{"compound": "AuAgZn2", "space_group": "Fm-3m", "method": "PBE", "density of states within about 0.4 eV of the Fermi energy [states/eV per atom]": 0.253}
{"compound": "CaMgS2", "space_group": "R-3m", "system": "indium dopant on a magnesium site (In(Mg)), 1 in 7", "method": "PBEsol", "a [Å]": 3.860, "unit-cell edge length c [Å]": 18.80, "average nearest-neighbor distance at the 6-coordinate dopant site [Å]": 2.767, "relative variation of the volume per atom [%]": 2.135}
{"compound": "MoAl12", "space_group": "Im-3", "system": "(001) facet, 11.4 Å film", "method": "LDA", "density of states within about 0.2 eV of the Fermi energy [states/eV per atom]": 0.446}
{"compound": "anatase-type zirconia", "system": "(001) facet, 16.2 Å film", "experiment": "ZrO2 (monoclinic, P21/c): mean surface energy 2.9 J/m² (surface enthalpy, hydrated surface, averaged over facets, calorimetry on nanoparticles)", "method": "SevenNet-0+D3(BJ) (machine-learned potential)", "γ_surf [J/m2]": 1.32}